Calculated properties

Compound & Space group & System & Method & Result \\
\hline
BaAg2RuBr8 & P-1 & - & r2SCAN+rVV10 & silver 4d occupation number per atom 9.9; occupied Ag 4d band centre relative to the VBM -2.42 eV; barium 5p occupation number per atom 6.0; occupied Ba 5p band centre relative to the VBM -12.20 eV; ruthenium 4d occupation number per atom 6.6; occupied Ru 4d band centre relative to the VBM -2.95 eV \\
BaZnF4 & Cmc21 & - & r²SCAN & me*[001] 0.51 m_e; a-axis electron effective mass 0.53 m_e; me* along b 0.58 m_e \\
C₁₈H₁₈N₂O₆ & P-1, #2 & - & r2SCAN+rVV10 & effective mass of holes at 4° to the b-axis 5.4 m_e; hole effective mass at 20° from the a* axis 25 m_e \\
Y₂AlCrO₆ & P2₁/c, #14 & - & r2SCAN+U & VB1–VB2 splitting in the spin channel of the VBM 0.01 eV \\
Rb₂NpO₂Cl₄ & C2/m, #12 & - & r2SCAN+rVV10 & total magnetic moment per atom 0.11 Bohr magnetons per atom \\
InTaTeO₅(TeO₃) & Pca2₁, #29 & - & r²SCAN & volume 13.3 A^3/atom \\
MgPd₅In₄ & P4/mmm, #123 & - & r²SCAN & Bader partial charge averaged over Mg sites 1.59 e; Bader partial charge averaged over Pd sites -0.80 e; Bader partial charge averaged over In sites 0.60 e \\
Zr₂PdGa₃ & Cm, #8 & - & r²SCAN & L* value 74; color coordinate a* 1; b* 0.00; chroma C* 1 \\
Ag₂ScAlO₄ & P-3m1, #164 & - & r²SCAN & bulk modulus B 150 GPa \\
CeAu₃Al₇ & R-3c, #167 & - & r²SCAN & ΔHf -0.55 eV atom⁻¹ \\
Ba₂CoCl₆ & P2₁/c, #14 & - & r2SCAN+U+rVV10 & bulk/shear modulus ratio 2.47; longitudinal sound velocity 3.98 km/s; transverse acoustic velocity 2.04 km/s; average acoustic velocity 2.29 km/s; Debye temperature (ΘD) 230 K; theoretical minimum κL 0.51 W/m-K \\
AgGa₈Al₂ & P4/mmm, #123 & - & r²SCAN & resistivity–mean free path product along the worst axis 12.1 ×10⁻¹⁶ Ω m² \\
Ca₂AgAl & P4/mmm, #123 & - & r²SCAN & mean Ca Bader volume 15.1 Å³; mean Ag Bader volume 34.1 Å³; mean Al Bader volume 37.2 Å³ \\
C7H6N4 & P21/c & - & r2SCAN+rVV10 & m*_DOS (electrons) 5.0 m_e; 300 K effective density of conduction-band states NC 2.8e+20 per cm³; energy distance from the lowest conduction band to the next 0.00 eV; mh* 3.7 m_e; hole DOS mass mdh 7.1 m_e; effective valence band density of states (300 K) 4.8e+20 per cm³ \\
ZrAgZn & P6₃/mmc, #194 & - & r²SCAN & Ag–Zn nearest-neighbor distance 2.67 Å; Zr–Zr nearest-neighbor distance 2.86 Å \\
Cs3Np2OCl10 & C2/m & 237Np Mössbauer spectrum & r²SCAN & mean IS (vs. NpAl₂) -18 mm/s \\
Mg₂CrF₆ & P4₂/mnm, #136 & - & r2SCAN+U & volume 11.4 A^3/atom \\
CaPa₂Se₆ & C2/m, #12 & - & r2SCAN+rVV10 shifted to the HSE06 gap & calculated absorption threshold measured from the band-gap energy 0.07 eV; E_onset (direct absorption, α = 10/μm) 2.55 eV; direct optical absorption coefficient α at λ = 589 nm 0.00 per μm; theoretical maximum power conversion efficiency of a 0.5 μm thick solar cell from direct absorption 14.3 % \\
Y8Si3PTe3 & R-3m & - & r2SCAN+rVV10 & unscreened free-carrier plasma energy ħω_p 2.18 eV; lowest of the three principal unscreened plasma energies 1.84 eV; lowest bulk plasmon energy 15.01 eV; solar absorptance of an opaque sample 62 %; visible transmittance T_vis at a film thickness of 10 nm 44 %; spectral extent of optical hyperbolicity 0.00 eV \\
C2H7IN6 & Pna21 & - & r2SCAN+rVV10 & ΔHf -0.02 eV atom⁻¹ \\
Rb₆CaTe₄ & P6₃mc, #186 & - & r2SCAN+rVV10 & ΔHf -1.34 eV atom⁻¹ \\
LaTaRu & P4/nmm, #129 & - & r²SCAN & ruthenium 4d occupation number per atom 7.3; ruthenium 4d band centre (filled states only, Fermi level at zero) -2.61 eV \\
Sr₂ScIr₄Ge₃ & P-4m2, #115 & - & r²SCAN & abs(CQ) for Sc 8.77 MHz; position of the highest-frequency peak in the scandium NQR spectrum 1.88 MHz \\
CaAu11Ga & C2/m & - & r²SCAN & principal component of the electric field gradient at the calcium site -0.35 ×10²¹ V/m²; Ca quadrupolar asymmetry parameter ηQ 0.37; abs(CQ) for Ca 0.347 MHz; position of the highest-frequency peak in the calcium NQR spectrum 0.073 MHz; principal component of the electric field gradient at the gallium site -9.78 ×10²¹ V/m²; Ga quadrupolar asymmetry parameter ηQ 0.23 \\